First-principles data

r²SCAN gives LiFeF4 [#82] (remark: without LO-TO splitting) an ω_max(Γ) of 634 cm⁻¹.